Calculations on a (101)-oriented surface of Zn4Rh5Si (P4/mmm) (8.7 Å film) with PBEsol yield a N(E) within ~0.2 eV of EF of 0.657 states/eV per atom. Calculations on a (100)-oriented surface of MgK2GeS4 (C2) (10.6 Å film) with HSE06 yield a valence band maximum below the vacuum level of 6.33 eV. With optB88-vdW, we obtain for a neutral O interstitial in Nb15In (Pm-3m) (32-atom cell, In-rich) (remark: doubtful: it includes the strain energy of another functional's geometry) a formation enthalpy of -3.69 eV. Calculations on a (010)-oriented surface of Co6FeMn5 (Cmmm) (11.9 Å film) with PBEsol yield a vacuum work function of 4.81 eV. With r2SCAN, we obtain for a neutral Ta-site vacancy in Nb5TaAs3P3 (Imm2) (48-atom cell, from the pure elements) a formation enthalpy of 3.75 eV. With PBEsol, we obtain for Ti3Zr3Ge2Si (P-62m) a V/N of 17.5 A^3/atom. Calculations on Ir9ZrHf2 (P4/mmm) with HSE06 yield a formation energy of -0.92 eV/atom. With PBEsol, we obtain for WCo8 (I4/mmm) a formation energy of 0.03 eV/atom. With PBEsol, we obtain for Si-site Mg in eulytite (Bi4Si3O12) (1 in 6) a substitution energy E_sub of 5.83 eV. With PBEsol+D3, we obtain for a (10-10) surface slab of Ba3Na3AsSb2 (about 7 Å thick (on the ordered crystal's own axes)) a calculated direct gap Eg,dir of 0.400 eV. With AM05, we obtain for Au3CuGa2 (Pmmn) a N(E) within ~0.4 eV of EF of 0.317 states/eV per atom. With optB88-vdW, we obtain for Al2FeCrMg2O8 (Imm2) (remark: not the ground state) a N(E) within ~0.4 eV of EF of 0.356 states/eV per atom, an electron spin polarization in an energy window around EF of -5.51 % and a maximum atom-resolved spin moment of 3.799 Bohr magnetons. Calculations on a two-dimensional crystal of Ni2SeS3 with optB86b-vdW yield a valence band maximum below the vacuum level of 5.51 eV. With HSE12s, we obtain for Sc-site La in a sheet of InScS3 (1 in 4) (remark: doubtful) an electron affinity χ of 3.99 eV. Calculations on AlAgSeS (I2_12_12_1) with GAM yield a static dielectric constant κ of 9.3. With vdW-DF2, we obtain for La-site Y in ZnLa2BaS5 (I4/mcm) (1 in 8) (remark: doubtful: it includes the strain energy of another functional's geometry) a substitution energy E_sub of 0.61 eV.